DFT results

crystal optics for second-harmonic generation (r²SCAN+D4's bands, shifted to HSE06's gap) run on BiO(IO₃) (space group Pca2₁, orthorhombic), wavelength: 1064 finished: walk-off angle along the optimal phase-matching direction at 1064 nm = 2.8 deg, Δn at 1064 nm = 0.110, shortest wavelength generated by phase-matched frequency doubling = 445 nm